With DFT (r2SCAN), we obtain for Tm2AsS (R-3m) (remark: 4f moments left out) a magnetization M of 0.00 Bohr magnetons per atom.
Calculations on TiMn₂O₆ (No. 1) with PBEsol+U yield an optical dielectric constant of 8.40, a frequency of the lowest-lying optic mode at the zone centre of 127 1/cm, a highest Γ-point phonon frequency including LO–TO splitting of 782 1/cm, a birefringence Δn at zero frequency of 1.99 and a lowest IR-active phonon frequency of 127 1/cm.
With DFT (r2SCAN), we obtain for MnCaB₄ (No. 55) a maximum atomic magnetic moment μ_max of 2.09 μB, a magnetization of 0.00 T, an absolute spin polarisation at the Fermi level of 0.00 % and an energy advantage of parallel spin alignment over the best alternative arrangement of -109 meV per magnetic atom.
With hybrid DFT (HSE06), we obtain for Li₃Sc₇Ge₄Mo₁₂S₄₂ (No. 1) a calculated band gap E_g of 1.63 eV.
With DFT (r2SCAN), we obtain for La5Bi3Al8O24 (R3) a magnetization M of 0.00 Bohr magnetons per atom.
With hybrid DFT (HSE06), we obtain for CaGa2P2 (P2/m) a calculated band gap E_g of 1.26 eV.
With hybrid DFT (HSE06), we obtain for BeP₂ (No. 33) a ΔE_f of -0.39 eV atom⁻¹.
Calculations on Lu₃CaCO₃ (No. 160) with r2SCAN, for the best-conducting or the mean polarisation (remark: above a zero of ε1 at 1.48 eV that is too damped to count) yield a lowest plasmon excitation energy (polarization-averaged or polarized along the best-conducting direction) of 14.58 eV.
With DFT (r2SCAN), we obtain for MnHg2In4Pb2 (P2/m) a magnetization M of 0.00 Bohr magnetons per atom.
With DFT (r2SCAN), we obtain for Ga₄SbSi₃P₃N₁₂ (No. 218) a modulus of rigidity of 95 GPa and a Young's modulus E of 241 GPa.
With DFT (r2SCAN), we obtain for Co₂₀Si₃B₆ (No. 225) a maximum atomic magnetic moment μ_max of 1.49 μB, a magnetization of 0.94 T, an absolute spin polarisation at the Fermi level of 24 % and an energy advantage of parallel spin alignment over the best alternative arrangement of 38 meV per magnetic atom.
With DFT-PBEsol, we obtain for Sc6O5N (P-3m1) a compression modulus of 196 GPa.
Calculations on ScBiTe (No. 129) with r2SCAN+rVV10 yield a mass density of 7.47 g/cm3, an energy relative to the most stable decomposition products of 99 meV per atom, an E_coh of 3.98 eV atom⁻¹ and a total DOS at the Fermi energy of 0.52 per eV per atom.
With PBEsol+DMFT at 600 K with no U on the anions, we obtain for FeMgPrCaO₆ (No. 4) (double counting: following, bands: pbesol, kelvin: 600, wavelength: 633) (remark: 4f levels left out) a paramagnetic band gap in the DMFT optical calculation of 1.3 eV, a R(633 nm) from DMFT of 27 %, an α(633 nm) from DMFT of 15.7 per μm, a photon energy at which an insulator's DMFT absorption coefficient reaches 5 μm⁻¹ of 1.5 eV and a solar absorptance α_s of a 200 nm thick film (DMFT) of 61 %.
With G₀W₀@r2SCAN (with r2SCAN's spin-orbit coupling added), we obtain for PtBeS₂ (No. 131) a calculated lowest direct G₀W₀ quasiparticle gap including SOC of 2.45 eV and a calculated offset of the smallest direct gap above the band gap in G0W0 with SOC of 0.66 eV.
Calculations on PtSr (No. 194) with r2SCAN+rVV10 yield a modulus of rigidity of 27 GPa and a Young's modulus E of 71 GPa.
Calculations on the (001) surface of MoTc2Si (P4/mmm) with DFT-PBEsol yield a surface energy per unit area of 2.25 J/m^2.
Calculations on V₇Nb₂Ta₂Ge (No. 164) with DFT (r2SCAN) yield a r2SCAN square-wire resistivity ρ (w = 8 nm, T = 300 K) of 119.2 micro-ohm cm.
Calculations on RuZrSi₂ (No. 63) with DFT (r2SCAN) yield an average volume per atom of 15.3 Å3/atom.
Calculations on SiO₄S (No. 62) with hybrid DFT (HSE06) yield a calculated band gap E_g of 6.95 eV.
With hybrid DFT (HSE06), we obtain for ZnSb2 (I41/amd) a calculated band gap E_g of 0.00 eV.
With hybrid DFT (HSE06), we obtain for Sc₃BiSe₆ (No. 148) a calculated minimum direct energy gap of 2.27 eV and a mass density of 5.03 g/cm3.
With DFT (r2SCAN), we obtain for Ti₄Zr₅ (No. 191) a root mean square Fermi velocity of 2.56 10⁵ m/s, a Drude plasma frequency for E ∥ a of 2.66 eV, a plasma energy along the b direction of 2.66 eV and an unscreened plasma frequency along c of 2.42 eV.
With r2SCAN+rVV10, we obtain for GaRu₄Ge₃ (No. 229) a calculated band gap E_g of 0.00 eV.
With DFT (r2SCAN), we obtain for CuHf (1 0 1) (No. 129) a surface energy per unit area of 2.16 J/m^2.
Calculations on Pb₂AgLi₃Te₄ (No. 164) with r2SCAN+rVV10 yield an average volume per atom of 27.8 Å3/atom.
With a thermal average over PBEsol's bands (fitted to HSE06's, with spin-orbit coupling), we obtain for BiAuBa₂ (No. 225) (carriers: holes) a HSE06 hole conductivity mass m*_cond of 0.200 m₀.
Calculations on DyTlSe₂ (No. 166) with PBEsol, with the gap widened to HSE06's (remark: 4f levels left out) yield an ε_∞ (scissor-corrected to the HSE06 gap) of 7.6 and a static permittivity ε_s (HSE06-corrected band gap) of 25.4.
Calculations on PmPd2In (Fm-3m) with DFT (r2SCAN) (remark: 4f moments left out) yield a magnetization M of 0.00 Bohr magnetons per atom.
With DFT (r2SCAN), we obtain for VScC₂ (No. 62) an average volume per atom of 10.9 Å3/atom.
With hybrid DFT (HSE06), we obtain for SrTe₃ (No. 113) a calculated minimum direct energy gap of 1.50 eV.
Calculations on AlBS₃ (No. 173) with DFT (r2SCAN) yield a magnetization M of 0.00 Bohr magnetons per atom.